TiAgLaO4 (P4/nmm) was studied in r2SCAN meta-GGA, where its density equals 6.37 g/cm³ and its cohesive energy equals 6.07 eV/atom.

Within r2SCAN+rVV10, a (10-14) slab of CoKS2 (R-3m) (without spin polarization) is found to have a surface energy of 0.51 J/m².

Within r2SCAN meta-GGA, Pt2GeTe (P3m1) is found to have a formation energy of -0.26 eV per atom.

RhSrGe (Pnma) was studied in r2SCAN meta-GGA, where its volume equals 20.8 Å³ per atom.

hexagonal beta-copper thiocyanate was studied in r2SCAN+rVV10, where its net magnetic moment equals 0.00 μB per atom.

A (0 0 1) slab of ordered HfNI0.5Cl0.5 (P2_1/m) was studied in r2SCAN+D4, where its ionization potential equals 5.95 eV.

A (1 1 1) slab of InPd2Y (Fm-3m) was studied in DFT (PBE), where its surface energy equals 1.19 J/m².

Within RPBE harmonic vibrations, Pd3Sn/Rh(111) at +1.5% strain, 170 °C is found to have a M-CO stretch of atop CO of 399 cm⁻¹.

N-doped Cu2O (10^18.5 cm⁻³) grown at 1100 °C with an anion share of 1 was studied in r2SCAN, where its log10 of the compensating charge per cm³ equals 17.31.

Within PBEsol, Si: the Si(001) surface with 1 As, 2 Cl and 2 H added, structure b7cac4 is found to have an energy from the start of -4.35 eV.

Within r2SCAN meta-GGA, Fe2La3Si2P (I4/mmm) is found to have a density of 5.49 g/cm³, an energy above competing phases of 77 meV/atom, a cohesive energy of 5.01 eV/atom and a states at Fermi level of 0.85 per eV per atom.

Within r2SCAN meta-GGA, Am2O2CN2 (P-3m1) is found to have a net magnetic moment of 0.00 μB per atom.

Ir3SrB (Pm-3m) was studied in r2SCAN+rVV10, where its formation energy equals -0.13 eV per atom.

half-Heusler SnPdHf was studied in r2SCAN+rVV10, where its theoretical least direct gap equals 1.55 eV.

Ti/BeTe(3 ML)/Ge(110) was studied in LDA, where its electron barrier equals 0.932 eV, its work of separation equals 1.16 J/m² and its pinning slope S equals 0.20.

Cu2ScGeSi (P4/nmm) (compare: mixture) was studied in RPBE, where its volume in RPBE equals 15.83 Å³ per atom and its formation energy in RPBE equals -0.407 eV per atom.